DFT results

## TaCoNiIr (Pmmm)
r²SCAN results
sizes of spin moments (with spin-orbit coupling, Ta): 0.17 μB
sizes of spin moments (with spin-orbit coupling, Co): 1.03 μB
sizes of spin moments (with spin-orbit coupling, Ni): 0.15 μB
net spin moment (with spin-orbit coupling): 0.88 μB per formula unit

## RbTl$_2$TiBr$_6$ (P-1)
r2SCAN+U+rVV10 results
sizes of spin moments (with spin-orbit coupling, Ti): 0.88 μB
net spin moment (with spin-orbit coupling): 1.00 μB per formula unit

## RbOsTeO$_6$ (P312)
r²SCAN results
sizes of spin moments (with spin-orbit coupling, Os): 1.24 μB

## C15 GdIr$_2$
r²SCAN results
sizes of spin moments (with spin-orbit coupling, Gd): 7.08 μB
net spin moment (with spin-orbit coupling): 6.97 μB per formula unit

## KTlRuCl$_6$ (C2)
r2SCAN+rVV10 results
sizes of spin moments (with spin-orbit coupling, Ru): 1.27 μB

## RaCm$_2$Si$_2$S$_8$ (Cc)
r2SCAN+rVV10 results
sizes of spin moments (with spin-orbit coupling, Cm): 6.55 μB
net spin moment (with spin-orbit coupling): 13.67 μB per formula unit

## U$_3$ScSb$_5$ (P6$_3$/mcm)
r2SCAN+rVV10 results
sizes of spin moments (with spin-orbit coupling, U): 2.31 μB
net spin moment (with spin-orbit coupling): 7.01 μB per formula unit

## CsPuIrO$_6$ (C2/m)
r2SCAN+U results
sizes of spin moments (with spin-orbit coupling, Ir): 0.64 μB
net spin moment (with spin-orbit coupling): 0.77 μB per formula unit

## CeCm$_5$N$_6$ (C2/m)
r²SCAN results
sizes of spin moments (with spin-orbit coupling, Ce): 0.19 μB
sizes of spin moments (with spin-orbit coupling, Cm): 6.29 μB

## Na$_3$NpO$_4$ (Fmmm)
r2SCAN+U results
sizes of spin moments (with spin-orbit coupling, Np): 1.59 μB

## CuMgPu$_2$O$_8$ (Cmmm)
r2SCAN+U results
sizes of spin moments (with spin-orbit coupling, Cu): 0.62 μB
sizes of spin moments (with spin-orbit coupling, Pu): 1.78 μB

## LiTl$_2$PuF$_6$ (Pmmn)
r2SCAN+U results
sizes of spin moments (with spin-orbit coupling, Pu): 4.17 μB
net spin moment (with spin-orbit coupling): 4.86 μB per formula unit

## Ba$_2$CaIr$_3$O$_{12}$ (C2/m)
r²SCAN results
sizes of spin moments (with spin-orbit coupling, Ir): 0.52 μB
net spin moment (with spin-orbit coupling): 4.70 μB per formula unit

## CoNi$_5$Pt$_2$ (C2/m)
r²SCAN results
sizes of spin moments (with spin-orbit coupling, Co): 2.07 μB
sizes of spin moments (with spin-orbit coupling, Ni): 0.86 μB
sizes of spin moments (with spin-orbit coupling, Pt): 0.40 μB
net spin moment (with spin-orbit coupling): 6.69 μB per formula unit

## Mg$_2$FeIrGe$_2$ (Ibam)
r²SCAN results
sizes of spin moments (with spin-orbit coupling, Fe): 2.61 μB

## V$_5$FeIr$_4$ (P4/mmm)
r²SCAN results
sizes of spin moments (with spin-orbit coupling, Fe): 2.01 μB

## HgPu2O2 (I4/mmm)
r²SCAN results
sizes of spin moments (with spin-orbit coupling, Pu): 4.14 μB

## Cs$_2$LiPuCl$_6$ (Fm-3m)
r2SCAN+U results
sizes of spin moments (with spin-orbit coupling, Pu): 4.54 μB
net spin moment (with spin-orbit coupling): 4.85 μB per formula unit

## Cs2Li2NpSe4 (C2/m)
r2SCAN+rVV10 results
sizes of spin moments (with spin-orbit coupling, Np): 2.89 μB

## Li$_3$HfV$_2$Se$_6$ (C2/m)
r²SCAN results
sizes of spin moments (with spin-orbit coupling, V): 2.13 μB

## double perovskite LiLa$_2$IrO$_6$
r²SCAN results
sizes of spin moments (with spin-orbit coupling, Ir): 0.71 μB

## K$_3$NaIr$_2$O$_9$ (P6$_3$/mmc)
r²SCAN results
sizes of spin moments (with spin-orbit coupling, Ir): 0.56 μB

## CuAuF6 (R-3)
r²SCAN results
sizes of spin moments (with spin-orbit coupling, Cu): 0.94 μB
sizes of spin moments (with spin-orbit coupling, Au): 0.68 μB

## Ba$_3$CaNp$_2$O$_9$ (C2/m)
r²SCAN results
sizes of spin moments (with spin-orbit coupling, Np): 1.63 μB

## RbHgF$_4$ (C2/c)
r²SCAN results
sizes of spin moments (with spin-orbit coupling, Hg): 0.33 μB
sizes of spin moments (with spin-orbit coupling, F): 0.16 μB

## UPuCl6 (R-3)
r2SCAN+U results
sizes of spin moments (with spin-orbit coupling, U): 2.60 μB
sizes of spin moments (with spin-orbit coupling, Pu): 4.59 μB
net spin moment (with spin-orbit coupling): 7.75 μB per formula unit

## KTl$_3$Co$_2$Cl$_8$ (P-3m1)
r2SCAN+U+rVV10 results
sizes of spin moments (with spin-orbit coupling, Co): 2.57 μB

## CsHgVCl$_6$ (C2)
r2SCAN+U+rVV10 results
sizes of spin moments (with spin-orbit coupling, V): 1.74 μB

## MgMnIr$_2$ (P4/mmm)
r²SCAN results
sizes of spin moments (with spin-orbit coupling, Mn): 3.56 μB

## RuRhPt$_6$ (C2/m)
r²SCAN results
sizes of spin moments (with spin-orbit coupling, Ru): 0.90 μB
sizes of spin moments (with spin-orbit coupling, Rh): 0.51 μB
net spin moment (with spin-orbit coupling): 2.29 μB per formula unit

## Cs2WBr2F4 (I4/mmm)
r2SCAN+U+rVV10 results
sizes of spin moments (with spin-orbit coupling, W): 0.87 μB

## RhPdPt$_2$ (P4/mmm)
r²SCAN results
sizes of spin moments (with spin-orbit coupling, Rh): 0.93 μB
sizes of spin moments (with spin-orbit coupling, Pd): 0.25 μB
sizes of spin moments (with spin-orbit coupling, Pt): 0.32 μB
net spin moment (with spin-orbit coupling): 1.76 μB per formula unit